DFT results

| Crystal | Space group | System | Method | Remark | Cell spin magnetic moment [Bohr magnetons] | Maximum spin magnetic moment on a single atom [Bohr magnetons] |
|---|---|---|---|---|---|---|
| ZnGa$_{2}$Se$_{4}$ | P$\bar{4}$2m | As$_{Se}$, on 1 of 16 sublattice sites | r²SCAN+rVV10 | - | 1 | 0.396 |
| zincblende BeS | - | Bi$_{Be}$, 3.7% Bi substitution | r²SCAN | doubtful: the moment doesn't fit the electron count, so bands are partly filled on this k-mesh | 0.554 | 0.108 |
| RbMgBO3 | P213 | neutral B interstitial, 24-atom cell | vdW-DF | - | 1 | 0.297 |
| Mn$_{3}$WO$_{6}$ | R3 | neutral V$_{Mn}$ (site 1 of 3), calculated in a cell of 40 atoms | GGA-PBEsol | - | 23 | 4.060 |